DFT results

C$_8$H$_8$O$_2$Se$_2$ (space group P-1), with the lattice vectors of C$_8$H$_8$O$_2$S$_2$ | r2SCAN+D3(BJ) | effective mass of electrons 1.41 m0
CsHF2 (space group P63/mmc) | TASK | effective mass of electrons 0.62 m0
Y5InN6 (space group P2/m) | GGA-PBEsol | effective mass of electrons 0.22 m0
C$_{16}$H$_{24}$B$_2$P$_2$ (space group P-1) | mBEEF | effective mass of electrons 2.24 m0
BaMgAg2V2O8 (space group P-3) | TM | effective mass of electrons 0.73 m0
C$_6$F$_8$O$_4$ (space group P-1), uniaxial [100] strain of -3% | PBEsol+D3(BJ) (remark: doubtful) | effective mass of electrons 5.00 m0
BaCa$_5$O$_6$ (space group C2/m) | GGA-PBEsol (remark: doubtful) | effective mass of electrons 0.54 m0
C18H10Cl2O2S2 (space group P-1), at 1 GPa | rVV10 (remark: doubtful) | effective mass of electrons 4.82 m0
C6H12N3OP (space group R3m), at 2 GPa | HSE12s | effective mass of electrons 0.93 m0
LaTaN$_2$O (space group P2$_1$/c) | r²SCAN | effective mass of electrons 0.70 m0
Sr3Bi2Se4Te2 (space group R-3m) | r2SCAN+D3(BJ) | effective mass of electrons 0.21 m0
CsInZnF$_6$ (space group P312) | GGA-PBEsol | effective mass of electrons 0.61 m0
Sr$_2$ScNbO$_6$ (space group I4/m) | r²SCAN (remark: doubtful) | effective mass of electrons 0.79 m0
KBaP (space group F-43m) | LDA | effective mass of electrons 0.24 m0
CFN (space group I4mm) | TASK | effective mass of electrons 0.93 m0
Ca$_2$SiS$_4$ (space group P2$_1$/m) | GGA-PBEsol | effective mass of electrons 0.59 m0